Calculated properties

B2GP-PLYP-D3(BJ)//ωB97X-D3(BJ) predicts that the gas-phase dissociative ionization e⁻ + Zr(SiH3)Cl3 → Zr(SiH3)Cl2 + Cl⁺ + 2 e⁻ (remark: not checked against measurements) has a thermochemical threshold energy at 0 K of 18.08 eV.
ωB97M-V//ωB97X-D3(BJ) gives the gas-phase dissociative electron attachment e⁻ + Mo(NtBu)F2 → MoF2 + NtBu⁻ (remark: not checked against measurements) a thermochemical threshold energy at 0 K of 4.50 eV.